Calculated properties

the gas-phase reaction La(tBu)Cl2 → LaCl2 + tBu
functional: a collision-limit estimate on ωB97M-V//PBE0-D3(BJ)
remark: not checked against measurements
log10 of an upper bound on the high-pressure rate constant in s⁻¹ (200 °C): -9.0
log10 of an upper bound on the high-pressure rate constant in s⁻¹ (300 °C): -4.1
log10 of an upper bound on the high-pressure rate constant in s⁻¹ (400 °C): -0.6

gas-phase reaction Ta(tBu)Cl4 → TaCl4 + tBu
functional: a collision-limit estimate on ωB97M(2)//PBE0-D3(BJ)
remark: not checked against measurements
log10 of an upper bound on the high-pressure rate constant in s⁻¹ (200 °C): -1.3
log10 of an upper bound on the high-pressure rate constant in s⁻¹ (300 °C): 2.4
log10 of an upper bound on the high-pressure rate constant in s⁻¹ (400 °C): 4.9

gas-phase reaction Hf(iBu)(NMe2)3 → Hf(NMe2)3 + iBu
functional: a collision-limit estimate on ωB97M(2)//PBE0-D3(BJ)
remark: not checked against measurements
log10 of an upper bound on the high-pressure rate constant in s⁻¹ (200 °C): -15.7
log10 of an upper bound on the high-pressure rate constant in s⁻¹ (300 °C): -9.4
log10 of an upper bound on the high-pressure rate constant in s⁻¹ (400 °C): -4.9

gas-phase reaction [LuF3]2 → 2 LuF3
functional: a collision-limit estimate on r2SCAN-D4//PBE0-D3(BJ)
remark: not checked against measurements
log10 of an upper bound on the high-pressure rate constant in s⁻¹ (200 °C): -11.5
log10 of an upper bound on the high-pressure rate constant in s⁻¹ (300 °C): -6.2
log10 of an upper bound on the high-pressure rate constant in s⁻¹ (400 °C): -2.5

gas-phase reaction Ti(C5Me5)(OiPr)3 → Ti(C5Me5)(OiPr)2 + OiPr
functional: a collision-limit estimate on PBE0-D3(BJ)
remark: not checked against measurements
log10 of an upper bound on the high-pressure rate constant in s⁻¹ (200 °C): -18.1
log10 of an upper bound on the high-pressure rate constant in s⁻¹ (300 °C): -11.2
log10 of an upper bound on the high-pressure rate constant in s⁻¹ (400 °C): -6.4

gas-phase reaction LiCp → Li + Cp
functional: a collision-limit estimate on PBE0-D3(BJ)
remark: not checked against measurements
log10 of an upper bound on the high-pressure rate constant in s⁻¹ (200 °C): -20.3
log10 of an upper bound on the high-pressure rate constant in s⁻¹ (300 °C): -13.7
log10 of an upper bound on the high-pressure rate constant in s⁻¹ (400 °C): -9.0

the gas-phase reaction [FeCl2]2 → 2 FeCl2
functional: a collision-limit estimate on ωB97M(2)//PBE0-D3(BJ)
remark: not checked against measurements; a ground state's spin is unsure
log10 of an upper bound on the high-pressure rate constant in s⁻¹ (200 °C): 1.8
log10 of an upper bound on the high-pressure rate constant in s⁻¹ (300 °C): 4.7
log10 of an upper bound on the high-pressure rate constant in s⁻¹ (400 °C): 6.7

gas-phase reaction AgEt → Ag + Et
functional: a collision-limit estimate on r2SCAN-D4//PBE0-D3(BJ)
remark: not checked against measurements
log10 of an upper bound on the high-pressure rate constant in s⁻¹ (200 °C): -0.1
log10 of an upper bound on the high-pressure rate constant in s⁻¹ (300 °C): 2.8
log10 of an upper bound on the high-pressure rate constant in s⁻¹ (400 °C): 4.9

gas-phase reaction TiCl3(NEt2) → TiCl3 + NEt2
functional: a collision-limit estimate on ωB97M(2)//PBE0-D3(BJ)
remark: not checked against measurements
log10 of an upper bound on the high-pressure rate constant in s⁻¹ (200 °C): -15.7
log10 of an upper bound on the high-pressure rate constant in s⁻¹ (300 °C): -9.6
log10 of an upper bound on the high-pressure rate constant in s⁻¹ (400 °C): -5.3

the gas-phase reaction Si5H12 → Si(SiH3)3 + SiH3
functional: a collision-limit estimate on ωB97M-V//PBE0-D3(BJ)
remark: not checked against measurements
log10 of an upper bound on the high-pressure rate constant in s⁻¹ (200 °C): -14.9
log10 of an upper bound on the high-pressure rate constant in s⁻¹ (300 °C): -9.0
log10 of an upper bound on the high-pressure rate constant in s⁻¹ (400 °C): -4.8

gas-phase reaction WOF4(OMe2) → WOF4 + Me2O
functional: a collision-limit estimate on CCSD(T)//PBE0-D3(BJ)
remark: not checked against measurements
log10 of an upper bound on the high-pressure rate constant in s⁻¹ (200 °C): 7.4
log10 of an upper bound on the high-pressure rate constant in s⁻¹ (300 °C): 9.2
log10 of an upper bound on the high-pressure rate constant in s⁻¹ (400 °C): 10.4

the gas-phase reaction TaCl4(OtBu) → TaCl4 + OtBu
functional: a collision-limit estimate on PBE0-D3(BJ)
remark: not checked against measurements
log10 of an upper bound on the high-pressure rate constant in s⁻¹ (200 °C): -23.7
log10 of an upper bound on the high-pressure rate constant in s⁻¹ (300 °C): -16.2
log10 of an upper bound on the high-pressure rate constant in s⁻¹ (400 °C): -10.9

the gas-phase reaction [MoH5]2 → 2 MoH5
functional: a collision-limit estimate on PBE0-D3(BJ)
remark: not checked against measurements
log10 of an upper bound on the high-pressure rate constant in s⁻¹ (200 °C): -14.6
log10 of an upper bound on the high-pressure rate constant in s⁻¹ (300 °C): -8.7
log10 of an upper bound on the high-pressure rate constant in s⁻¹ (400 °C): -4.6

the gas-phase reaction LaCl2(OH) → LaCl2 + OH
functional: a collision-limit estimate on r2SCAN-D4//PBE0-D3(BJ)
remark: not checked against measurements
log10 of an upper bound on the high-pressure rate constant in s⁻¹ (200 °C): -41.0
log10 of an upper bound on the high-pressure rate constant in s⁻¹ (300 °C): -30.9
log10 of an upper bound on the high-pressure rate constant in s⁻¹ (400 °C): -23.8

the gas-phase reaction TiH → Ti + H
functional: a collision-limit estimate on r2SCAN-D4//PBE0-D3(BJ)
remark: not checked against measurements; a ground state's spin is unsure
log10 of an upper bound on the high-pressure rate constant in s⁻¹ (200 °C): -16.4
log10 of an upper bound on the high-pressure rate constant in s⁻¹ (300 °C): -10.9
log10 of an upper bound on the high-pressure rate constant in s⁻¹ (400 °C): -7.0

gas-phase reaction Al(NMe2) → Al + NMe2
functional: a collision-limit estimate on r2SCAN-D4//PBE0-D3(BJ)
remark: not checked against measurements
log10 of an upper bound on the high-pressure rate constant in s⁻¹ (200 °C): -21.1
log10 of an upper bound on the high-pressure rate constant in s⁻¹ (300 °C): -14.5
log10 of an upper bound on the high-pressure rate constant in s⁻¹ (400 °C): -9.8